Simulation summary

Q: What does ωB97M(2) with measured sublimation enthalpies give for the reaction RhCp(CO)2(g) + 23/6 O3(g) → Rh(s) + 2/3 CpH(g) + 5/3 CO2(g) + 2 CO(g) + 23/6 O2(g) + 1/2 H2O(g) (remark: the same calculation in ωB97M-V missed its lab check)?
A: The reaction enthalpy at 298 K is -14.46 eV.

Task: estimate the RPBE on r2SCAN geometries result for an Mo atom inserted into amorphous Ru70Ta30 (starting positions at the largest voids, after relaxation, mean over sites) (remark: not checked against measurements; a learned potential made the glass; a lower path may be missing).
Answer: solution energy at the easiest hop's saddle (against bulk Mo) 2.07 eV

Task: estimate the PBE0-D3(BJ)//ωB97X-D3(BJ) result for the product complex (PC) for the ligand exchange CoCl2(g) + Al(CH3)3(g) → Co(CH3)Cl(g) + Al(CH3)2Cl(g) (quartet state) (remark: not checked against measurements).
Answer: enthalpy at 298 K relative to the separated reactants -155.6 kJ/mol

Q: What does r2SCAN on r2SCAN+rVV10 geometries give for a Pca2_1 ZrO2 (100) slab in vacuum (6 cation layers) (polar axis c, 1×2 cell, bare, doped with 1 Ti for Zr per 51 Å² cell, dopants in the outermost cation layer) (remark: not checked against measurements)?
A: The solution energy (taking up rutile TiO2 and giving off monoclinic ZrO2) is -0.556 eV per Ti and the change on doping in the vacuum-level step (face near the dopants minus far face) is 0.86 eV.

Q: What does r2SCAN give for the Ti-terminated C49 TiSi2(010) / 3.2 O atoms per nm² / Si2-terminated C49 TiSi2(010) junction (bottom-up layer sequence, 0° between close-packed rows) (remark: this method missed its lab check; an idealized interface)?
A: The work of separation (at the weakest cut) is 2.38 J/m².

Task: estimate the r2SCAN+rVV10 result for the band of the umbrella of CH3 bonded to O (3 modes per cell) at the reacting site after the step O-H* + Hf(OMe)4 → O-Hf(OMe)3* + MeOH on (101) surface of α-cristobalite SiO2 with 4.9 Q³ silanols/nm² (simulation cell of 1.6 nm²) (remark: such values missed their lab check in r2SCAN+rVV10; the product may have lower forms).
Answer: harmonic wavenumber (intensity-weighted mean) 1472 cm-1 and harmonic wavenumber with D in place of H 1101 cm-1

Task: estimate the rev-vdW-DF2 result for SiClCH3(a) → CH3(a) + SiCl(a) on the ruthenium (0001) surface (remark: this method missed its lab check).
Answer: activation barrier from the adsorbed reactant 0.69 eV

Task: estimate the r2SCAN result for amorphous gallium zinc oxide (Ga:Zn = 1:2 in atomic ratio) with interstitial hydrogen (156-atom cell, configuration 5, Fermi energy at the conduction band edge, ½H2 reference) (remark: a learned potential made the glass; not checked against measurements; includes a lasting rearrangement of the glass).
Answer: formation energy at the most stable site (charge -1, as a hydroxyl beside two trapped electrons) -0.26 eV

Q: What does r2SCAN-D4/SMD//B3LYP-D4 give for In–P bond oxidation in In(OH)2(H2O)-PH2 (InP cluster model) by aqueous H2O2 (extra explicit H2O: 3, etchant: 1 mol/L, reaction type: multistep oxidation) (remark: this method missed its lab check; the change with temperature is unreliable; the metal has fewer neighbors than in many solids, so may react far more easily than its film; the metal may hold too few waters; ωB97M-V's barriers on metals are below measured ones)?
A: The log10 of the Eyring rate per bond in s⁻¹ (80 °C, 1 mol/L of etchant) is 1.5.

Q: What does r2SCAN give for Mg on Si's site next to interstitial H in 4H-SiC (P63mc) (4H polytype, charge 0, C1 but nearly Cs symmetry, local vibrational mode: the highest of 3, mainly a stretch of C-H) (remark: a nearby empty level may soften the modes too much; rough, as the stretch pulls hard on its neighbours)?
A: The harmonic wavenumber is 3200 cm-1, the harmonic wavenumber (96-site cell, one k-point) is 3144 cm-1, the harmonic wavenumber (D in place of the defect's H) is 2337 cm-1 and the harmonic wavenumber (¹³C in place of ¹²C at a C 1.08 Å from the defect's H) is 3193 cm-1.

Task: estimate the RPBE on rescaled PBEsol geometries result for the close-packed B-type step (triangular microfacet) on the (111) surface of copper (Fm-3m, #225) (unreconstructed, monatomic step, from vicinal (775), terrace width 13.8 Å) (remark: such dipoles came out smaller than the few measured ones).
Answer: step dipole moment per period (positive if it lowers the work function) 0.127 D

Q: What does LAK ΔSCF on r2SCAN geometries give for a Ga atom (neighbours O at 1.89, 1.90, 1.91 and 1.96 Å; H at 1.68 Å; nearest metal Zn at 3.04 Å; 1.68 Å from the defect) at interstitial H (charge -1; as H on metal; nearest metals Ga at 1.7 Å, In at 1.9 Å, Zn at 2.2 Å, Ga at 3.0 Å and In at 3.4 Å) in amorphous In-Ga-Zn oxide (In:Ga:Zn = 3:1:2) (remark: not checked against measurements; a learned potential made the glass; the structure isn't a minimum in HSE06; usually not the lowest form at this charge; without the cell's charged background, about 0.2 eV higher per unit of positive charge)?
A: The core-level Ga 2p binding-energy shift (relative to its element's mean in the defect-free film) is 0.01 eV.

Q: What does r2SCAN+rVV10 give for SF6 adsorbed on TiN(111), with a full layer of O in the places of the next N, and H on one O in three (coverage 1.08 per nm², reacted: split into SF4 (unbound) and 2 × F (on Ti), 2 S-F bonds opened) (remark: not checked against measurements; an idealized termination; other products may be lower)?
A: The reactive adsorption energy from the gas (negative if exothermic) is -3.95 eV.

Q: What does LAK on r2SCAN geometries give for an O atom (bonded to 2 In and 2 Zn; 3.24 Å from the defect) at an O vacancy holding one H (charge +1; as H on metal; the missing O was bonded to 1 In and 3 Zn; nearest metals In at 1.9 Å, Zn at 2.0 Å, Zn at 2.0 Å, Zn at 2.3 Å and Zn at 3.4 Å) in amorphous indium zinc oxide with an atomic In:Zn ratio of 1:3 (remark: such values missed their lab check; a learned potential made the glass; includes a lasting rearrangement of the glass)?
A: The quadrupole coupling C_Q of ¹⁷O is 2.84 MHz.

Q: What does r2SCAN+rVV10 give for the reaction SiHCl3 → SiHCl2* + Cl* on clean Si0.5Ge0.5(100)-p(2×2) with buckled dimers (supercell area of 1.22 nm²) (remark: one random arrangement of the alloy)?
A: The length of the new Si-Ge bond in the product is 2.36 Å and the length of the new Cl-Si bond in the product is 2.08 Å.

Q: What does ωB97M-V//ωB97X-D3(BJ) give for dissociative electron attachment to gas-phase SiH(vinyl) yielding SiH⁻ and neutral C2H3 (remark: not checked against measurements)?
A: The thermochemical threshold energy at 0 K is 2.54 eV.

Task: estimate the r2SCAN + a Boltzmann size-effect model result for ZrNi2Al5 (I4/mmm, #139) (J ∥ [1-10] on (110), single crystal, Fuchs-Sondheimer-type diffuse surfaces with p = 0) (remark: not checked against measurements; its bulk resistivity comes from a calculation that missed its lab check).
Answer: square-wire resistivity at 295 K (5 nm wide) 35.9 μΩ cm, square-wire resistivity at 295 K (10 nm wide) 23.7 μΩ cm and square-wire resistivity at 295 K (20 nm wide) 17.2 μΩ cm

Q: What does harmonic transition-state theory on rev-vdW-DF2 give for the reaction CuCl* → Cu* + Cl* on Al-terminated θ-CuAl2(001) precovered with 2.7 Al per nm² (1.46 nm² cell) (remark: this method missed its lab check on clean surfaces' barriers; the saddle has no imaginary mode on a rigid slab)?
A: The log10 of the backward rate constant in s⁻¹ (300 °C, per site at unit coverages) is 8.6 and the log10 of the reaction probability per collision from the gas (300 °C) is 0.0.

Q: What does r2SCAN ΔSCF on HSE06 geometries give for a Si atom (bonded to 1 O at 1.68 Å and 3 Si at 2.36 to 2.39 Å; 1.7 Å from the defect's centre; 2.5 Å into the Si from the interface) at a regular Si-Si bond with added 2 H (charge 0; 1.3 Å into the Si from the interface) in a stack of SiO2 on Si(001) (model 2) (remark: atoms' shifts narrowly missed their lab check; one small model of the interface; atoms move off their sites; the named bond stays whole, and another breaks; the frozen core made Si's shifts 12% too large in test molecules)?
A: The core-level Si 2p binding-energy shift (relative to the mean line inside the Si without the defect) is 1.00 eV.

Task: estimate the r2SCAN result for an O atom (bonded to 2 In, 1 Ga and 1 Zn at 1.84 to 2.32 Å) in underdense amorphous InGaZnO4 of density 5.53 g/cm³ (quenched structure 2, no defects) (remark: such values missed their lab check; a learned potential made the glass).
Answer: quadrupole coupling C_Q of ¹⁷O 3.95 MHz and field-gradient asymmetry η 0.22

Task: estimate the ωB97M-V//r2SCAN+rVV10 result for the etch reaction NiCl2(s) + 2 H2(g) → NiH2(g) + 2 HCl(g) of NiCl2 bulk phase (R-3m) (remark: only r2SCAN+rVV10 has a lab check's verdict; another spin state is close in energy).
Answer: overall reaction energy per atom removed 5.45 eV

Q: What does r2SCAN-D4//ωB97X-D3(BJ) give for the gas-phase dissociative electron attachment e⁻ + BH2Ph → BH2 + Ph⁻ (remark: not checked against measurements)?
A: The thermochemical threshold energy at 0 K is 3.96 eV.

Task: estimate the r2SCAN-D4//ωB97X-D3(BJ) result for the EI fragmentation of gaseous Mo(PH3) to Mo⁺ (Mo(PH3) + e⁻ → Mo⁺ + PH3 + 2e⁻) (remark: not checked against measurements; a species has a lower, rearranged form).
Answer: thermochemical threshold energy at 0 K 7.67 eV

Task: estimate the HSE06 on r2SCAN geometries result for an O atom (neighbours Ga at 1.88 Å (which has 4 O), Ga at 1.98 Å (5 O), Ga at 2.10 Å (5 O), Ga at 2.23 Å (6 O); H at 2.25 Å; 2.25 Å from the defect) at interstitial H (charge 0; as H on metal; nearest metals Ga at 2.1 Å, Ga at 2.2 Å, Ga at 2.9 Å, Ga at 2.9 Å and In at 3.1 Å) in amorphous indium gallium oxide with an atomic In:Ga ratio of 1:5 (remark: a learned potential made the glass; the structure isn't a minimum in HSE06; this form is never the stable one in HSE06).
Answer: net s spin on the atom (in its PAW sphere) 0.004 electrons and net p spin on the atom (in its PAW sphere) 0.067 electrons

Q: What does LAK + Boltzmann transport with a constant relaxation time give for ScIrGe (Pnma) (r2SCAN structure, axes b < a < c) (remark: the same calculation in r2SCAN missed its lab check on Hall coefficients for a constant mean free path; the mean Hall coefficient's sign depends on the scattering that is assumed)?
A: The ordinary weak-field Hall coefficient at 295 K (negative if electron-like) (field along a) is 23.3 ×10⁻¹⁰ m³/C, the ordinary weak-field Hall coefficient at 295 K (negative if electron-like) (field along b) is 8.36 ×10⁻¹⁰ m³/C, the ordinary weak-field Hall coefficient at 295 K (negative if electron-like) (field along c) is -8.46 ×10⁻¹⁰ m³/C and the ordinary weak-field Hall coefficient at 295 K (negative if electron-like) (averaged over directions) is 7.72 ×10⁻¹⁰ m³/C.

Task: estimate the r2SCAN ΔSCF on r2SCAN+rVV10 geometries result for a C atom (in C2H5O; bonded to 3 H and C) of reacted SiMe3(OEt) (split into C3H9Si (on O) and C2H5O (on Mo)) on Mo(110)-(2×1) with 0.5 ML of O in threefold hollow sites (surface concentration Γ = 0.89 nm⁻²) (remark: not checked against measurements; other products may be lower).
Answer: core-level C 1s binding-energy shift (relative to C bonded to 3 H and C in gaseous SiMe3(OEt), after adding the adsorbate-free surface's work function) -0.43 eV, initial-state part of the C 1s shift (relative to C bonded to 3 H and C in gaseous SiMe3(OEt), after adding the adsorbate-free surface's work function) 1.44 eV and final-state (screening) part of the C 1s shift (relative to C bonded to 3 H and C in gaseous SiMe3(OEt), after adding the adsorbate-free surface's work function) -1.87 eV

Q: What does B3LYP-D4/C-PCM with no outer waters give for [Ag(NH3)(OH)] in water (geometry: linear, multiplicity: 1)?
A: The highest harmonic wavenumber is 3800 cm-1.

Task: estimate the r2SCAN-D4//ωB97X-D3(BJ) result for the gas-phase ligand exchange Ir(EtCp)(chd) + AlCl3 → Ir(chd)Cl + Al(EtCp)Cl2 (chd: 1,3-cyclohexadiene) (remark: not checked against measurements).
Answer: transition-state enthalpy at 298 K (relative to the separated reactants, singlet path, step 1 of 2) -6.9 kJ/mol

Q: What does ωB97M-V/C-PCM//B3LYP-D4 give for the splitting of Si(OH)2F-OH at its Si-O bond by HF with water as the solvent (associative pathway, 3 additional explicit waters, etchant concentration 1 mol/L) (remark: this method missed its lab check; in ωB97M-V/SMD it lies below a neighboring minimum, so is no barrier from that side)?
A: The Gibbs energy of the second transition state relative to the separated reactants (H transfer, 25 °C) is 25.6 kJ/mol.

Task: estimate the HSE06 result for Re_Zr in monoclinic zirconium dioxide (energetically preferred configuration in each charge state) (remark: not checked against measurements).
Answer: transition level above valence band (+2/+1) 2.01 eV, pressure coefficient of the transition level's height above the valence band (+2/+1) -4 meV/GPa and pressure coefficient of the transition level's depth below the conduction band (+2/+1) 0 meV/GPa

Q: What does r2SCAN+rVV10 give for antipolar orthorhombic (Pbca) HfO2 with Sc on 3.12% of the cation sites and Ta on 3.12% of the cation sites (stress-free, one quasi-random Hf30ScTaO64 cell) (remark: not checked against measurements)?
A: The energy relative to the polar Pca21 phase is -19.6 meV per formula unit.

Q: What does r2SCAN+rVV10 give for a free-standing (100) film of 6 cation layers cut from polar orthorhombic (Pca21) HfO2 (polar axis c, bare) (remark: not checked against measurements; the k-mesh can miss a band edge)?
A: The electron affinity (from the bulk band edge, mean of both faces) is 3.05 eV.